Calculated properties

diamond-cubic Ge (Fd-3m), Cd on Ge's site, at the measured lattice, charge 0, spin 1, about C3v symmetry, nucleus: Ge with 4 Ge at 2.45 Å, 6.12 Å from the atom with the most spin, mean of 6 alike; r2SCAN on HSE06 geometries (remark: probably depends on the cell's size; sensitive to the k-mesh; the isotropic part lacks core polarization); isotropic component of the germanium-73 hyperfine tensor: -0.69 MHz; ⁷³Ge axial hyperfine parameter b (defined by A∥ = a + 2b): -0.60 MHz